Calculated properties

At the PBEsol ΔSCF on r2SCAN+rVV10 geometries level, a C atom (in C7H6O; bonded to H, O and C, and to C of the surface) of reacted benzaldehyde (turned into C8H9O (with CH3 from the slab, on Si)) on amorphous SiO2 with 4.1 Si-CH3 groups/nm² (surface coverage 0.69 nm⁻²) (remark: not checked against measurements; one small patch, and a learned potential made the glass; other products may be lower) shows a core-level C 1s binding-energy shift (relative to C bonded to H, O and C in gaseous benzaldehyde) of -1.84 eV. At the PBEsol on r2SCAN geometries level, Ag on Ta's site in amorphous Ta50C25N25 (mean over sites) (remark: not checked against measurements; a learned potential made the glass) shows an E_f of the substitutional defect relative to bulk Ag and bulk Ta of 2.93 eV. At the ωB97X-D3(BJ) level, the reactant complex of the gas-phase oxidative addition Ru(dmbd)(CO)2 + HI → RuH(dmbd)I(CO)2 (singlet; dmbd: 2,3-dimethylbutadiene) shows a scissile I–H bond distance of 1.62 Å, a MBO of the I–H bond that breaks in the reaction of 0.95, a Ru-I internuclear distance for the bond formed in going from reactants to products of 2.68 Å, a Mayer bond order of the new Ru–I bond made by the reaction of 0.55, a Ru-H internuclear distance for the bond formed in going from reactants to products of 3.48 Å and a Mayer bond order of the new Ru–H bond made by the reaction of 0.00. According to r2SCAN, an In atom (bonded to 5 O and 1 H; to 6 O without the defect; 2.20 Å from the defect) at interstitial H (charge -1; as H on metal; nearest metals Zn at 1.7 Å, In at 2.2 Å, In at 2.2 Å, Ga at 2.9 Å and In at 3.3 Å) in low-density non-crystalline InGaZnO4 (mass density 4.75 g/cm³) (remark: such values missed their lab check, which had only other elements; a learned potential made the glass; usually not the lowest form at this charge; includes a lasting rearrangement of the glass) has a quadrupole coupling constant C_Q of ¹¹⁵In of -227 MHz and a quadrupole asymmetry parameter η of 0.24. According to PBEsol, a 180° domain wall on the (010) plane of Pca2_1 Hf0.5Zr0.5O2 (with the tetragonal pattern kept and the polar layers in register, cations ordered in planes that alternate along c, at -1% biaxial strain across the polar axis) (remark: not checked against measurements) has a domain wall energy of 388.6 mJ/m², a coherent domain-wall motion barrier per step, with O kept in its cation tetrahedron of 24.4 mJ/m² and a polarization jump across the domain wall, O kept within its cation tetrahedron of 115.0 μC/cm2. According to LDA on r2SCAN+rVV10 geometries, an isolated slab with 4 metal-atom layers built from bulk ferroelectric Pca21 HfO2 in the (001) orientation (polar axis along c, 2 H2O adsorbed on each surface and 1 H⁺ transferred from the positive to the negative surface per 26 Å² cell) (remark: not checked against measurements; sensitive to the arrangement of H) has a vacuum level step across the film (positive-polarization side minus negative-polarization side) of 0.52 eV. According to harmonic transition-state theory on r2SCAN+rVV10//rev-vdW-DF2, the reaction Al(Me-amd)Cl* → Al(Me-amd)* + Cl* on Al-terminated RuAl(100) (Me-amd: N,N'-dimethylacetamidinate) (remark: the same calculation in rev-vdW-DF2 missed its lab check on barriers) has a log10 of the forward rate coefficient in s⁻¹ at 200 °C of 9.1, a log10 of the forward rate coefficient in s⁻¹ at 300 °C of 9.9, a log10 of the forward rate coefficient in s⁻¹ at 400 °C of 10.4 and a log10 of the reverse rate constant in s⁻¹ at 300 °C, per site at unit coverages of 12.7. At the binary-encounter-Bethe (BEB) theory on Hartree-Fock orbitals with an ωB97M-V threshold level, gaseous GeHMeCl2 (name: dichloro(methyl)germane) (remark: not checked against measurements) shows a peak electron-impact total ionization cross section (TICS) of 12.3 Å² and an electron energy at the peak of the ionisation cross section of 70 eV. At the RPBE//r2SCAN+rVV10 level, an inhibitor layer of acetic acid (bound by AcOH → C2H3O2* + ½ H2) on bare Co(0001) (1.47 nm² cell) (remark: r2SCAN+rVV10 missed its lab check on layers' densities and losses) shows a reaction energy per additional molecule on increasing the coverage from 0 to 0.7 nm⁻² of -0.07 eV, a reaction energy per additional molecule on increasing the coverage from 0.7 to 1.4 nm⁻² of -0.14 eV, a reaction energy per additional molecule on increasing the coverage from 1.4 to 2 nm⁻² of -0.17 eV, a reaction energy per additional molecule on increasing the coverage from 2 to 2.7 nm⁻² of -0.09 eV, a reaction energy per additional molecule on increasing the coverage from 2.7 to 4.1 nm⁻² of 0.04 eV and a reaction energy per additional molecule on increasing the coverage from 4.1 to 4.8 nm⁻² of -0.07 eV. According to r2SCAN+rVV10, the reaction Si-H + HF → Si-F + H2 of one molecule with one Si-H bond in hydrogenated amorphous silicon, with 10% H (modelled as H12Si108) (at one 1.49 Å bond picked as typical, with the attacked Si bonded to 2 H and 2 Si, and the leaving H to 1 Si, in the product) (remark: a learned potential made the glass) has a separation between the Si under attack and the incoming molecule's F of 1.63 Å. At the PBE0-D3(BJ)/SMD//B3LYP-D4 with no outer waters level, the aqueous equilibrium [NbOF(OH)3(H2O)]⁻ + HF ⇌ [NbOF2(OH)2(H2O)]⁻ + H2O (remark: not checked against measurements, and ωB97M-V/SMD's mean absolute error on binding constants is 8.1 log units) shows a log K value for the reaction at 25 °C of 9.6. At the transition-state theory on rev-vdW-DF2//r2SCAN+rVV10 level, MoO2Br2 adsorbed on H/O/TiN(111) with a full O layer on the next-layer N sites and an H:O ratio of 1:3, H sitting on O (lateral cell area 0.93 nm², under 10 Pa of gas) (remark: not checked against measurements; crowded by its periodic images; the adsorbed molecule is an ion) shows a log10 of the fractional coverage of physisorbed or chemisorbed intact molecules in equilibrium with the gas at 250 °C, not counting reactions of -4.0. According to CCSD(T)//ωB97X-D3(BJ), Cl atom loss from gaseous ZnCl2(NH3) to form ZnCl(NH3) (remark: not checked against measurements) has a ΔE_diss(0 K) of 4.71 eV. According to ωB97M-V//ωB97X-D3(BJ), the gas-phase dissociation RuCp(SiH3)(CO)⁺ → Ru(SiH3)(CO)⁺ (rearranged) + Cp (remark: not checked against measurements) has a dissociation energy (T = 0 K) of 4.15 eV. According to rev-vdW-DF2, the elementary step CH3C(CH2)CH2* → TMM* + H* on Ru(10-15) (TMM = trimethylenemethane) (tmm: trimethylenemethane) (remark: not checked against measurements) has a reaction energy at infinite separation of the adsorbed species of -0.27 eV. At the HSE06 ΔSCF on r2SCAN+rVV10 geometries level, an O atom (bonded to Mo; one of 2 alike) of intact adsorbed MoO2Cl2 on (2×1)-reconstructed Si(100) surface with one Si–OH and one Si–H per dimer, all Si–OH on the same side of the row (surface coverage 0.85 nm⁻²) (remark: its lab check passed, but had no case like this; at best metastable, as a reacted form is lower; less sure, as electrons probably drifted into a level that the hole pulls down) shows an O 1s binding energy (referenced to the vacuum level of the adsorbate-free surface, calibrated to one measured line) of 535.41 eV. According to r2SCAN, a near-interface Ge2O≡Ge• center with added F in GeO2/Ge(001) (0.8 Å from interface 1 on the Ge side) (remark: one site in one model; the site was built around H, so may be tight; a lower structure may be missing; not checked against measurements) has a fluorine binding energy at ε_F = ε_VBM(Ge), taking interstitial F at a depth of 7.5 Å in Ge as the reference (positive when binding is favourable) of 1.98 eV, a binding energy E_b vs. F_i located 7.5 Å into the Ge (E_F at mid-gap of Ge, positive = bound) of 1.77 eV and a binding energy with respect to the fluorine interstitial 7.5 Å deep in the germanium (positive when bound) for a Fermi level at the germanium conduction band edge of 1.50 eV. At the PBEsol ΔSCF on r2SCAN+rVV10 geometries level, a C atom (in C6H13S; bonded to 2 H, C and S) of reacted HexSH (split into C6H13S (on Mo) and H (on Mo)) on Mo(110), with half a layer of O in threefold hollows (2×1) (coverage 0.89 per nm²) (remark: its lab check passed, but had no case like this; other products may be lower) shows a binding energy of the C 1s photoemission line (zero at the Fermi level, calibrated using one measured line) of 284.61 eV. According to rev-vdW-DF2//r2SCAN+rVV10, the reaction Ga* + 3 F* + TMEDA(g) → Ga vacancy + GaF3(TMEDA)(g) (TMEDA = tetramethylethylenediamine) at a top Ga atom (originally bonded to 3 F and 2 O) on surface-fluorinated β-Ga2O3(010), 11.6 F nm⁻² (1.37 nm² slab cell) (remark: not checked against measurements; the surface is metastable, as it has a lower form) has an overall reaction energy per atom removed of 1.96 eV. At the r2SCAN-D4//ωB97X-D3(BJ) level, gas-phase protolytic ligand exchange between TiCl4 and CH3CH(CH3)OH forming Ti(CH3CH(CH3)O)Cl3 and HCl (remark: the same calculation in ωB97M-V missed its lab check on transition metals' reaction enthalpies) shows a molar reaction enthalpy Δ_rH at T = 298 K of -23.9 kJ/mol. At the RPBE on r2SCAN+rVV10 geometries level, an isolated Pt atom on free-standing Stone-Wales-defected graphene (remark: not checked against measurements; assumes that the spin changes freely) shows a cross-layer diffusion barrier starting at the landing site of 4.14 eV. According to r2SCAN, mode I cleavage on (111) in RuSi in Pm-3m, cubic (fracture surfaces ending in Ru and Si layers respectively, originally 0.84 Å apart) (remark: not checked against measurements) has a relaxed W_sep (1×1 cell, total for the two surfaces) of 4.18 J m-2, an unrelaxed work of separation (both surfaces combined) of 4.75 J m-2, a critical cleavage stress σ_c for rigid separation of 31.8 GPa, an opening displacement at peak traction of 0.45 Å and an ideal work of separation per severed bond (no relaxation) of 0.36 eV. According to r2SCAN+rVV10, pseudomorphic Al on Pd(100) (3 monolayers) (remark: the slab's magnetism may be an artefact) has a Φ of 4.44 eV, a d_min between first-ML atoms and substrate Pd of 2.55 Å, a QTAIM (Bader) charge per atom of the first layer of 1.28 e and a top-layer spin magnetic moment per atom (Hirshfeld, absolute value) of 0.00 μ_B. According to r2SCAN, Gd on Si's site in Si2CN4 in Aea2 has a number of unpaired spins in the +3 charge state (4f electrons not counted) of 0.0, a number of unpaired spins in the 0 charge state (4f electrons not counted) of 1 and a number of unpaired spins in the -1 charge state (4f electrons not counted) of 0.0.